First-principles data

We ran an optimally tuned hybrid (PBE-based, with a spin-orbit correction) on BiHg3SeS3Br [P63mc] and found that its theoretical excess of the least direct gap over the band gap, by the optimally tuned hybrid is 0.15 eV.
We ran r2SCAN+U+rVV10 on Fe3Sb7O14Br2 [R3] and found that its theoretical least direct gap is 2.29 eV.
When AgSi3As5 [P21/m] is calculated with r2SCAN+rVV10, the magnetic moment is 0.00 μB/atom.
When ScTaO3S [#2] is calculated with r2SCAN+rVV10, the formation energy is -2.97 eV/atom.
We ran r²SCAN on a (100)-oriented surface of Ti4ON4 [#87] and found that its work function is 3.85 eV.
We ran r2SCAN+rVV10 on TaFe2As3 [#38] and found that its density is 9.10 g/cm³, its energy above competing phases is 83 meV/atom, its cohesive energy is 4.81 eV/atom and its states at Fermi level is 0.31 per eV per atom.
We ran r²SCAN on SrSnO [#11] and found that its volume is 24.1 Å³/atom.
When Li2Ti3VN6 [#6] is calculated with r²SCAN, the theoretical band gap is 0.33 eV.
We ran r2SCAN+rVV10 on SiTe3 [R3] and found that its density is 5.01 g/cm³, its energy above competing phases is 96 meV/atom and its cohesive energy is 3.05 eV/atom.
We ran r²SCAN on InO [I4/mmm] and found that its theoretical least direct gap is 1.07 eV.
We ran r2SCAN+rVV10 on AcAgS2 [#166] and found that its formation energy is -1.49 eV/atom.
When SrGa2GeN4 [#4] is calculated with r²SCAN, the volume is 13.3 Å³/atom.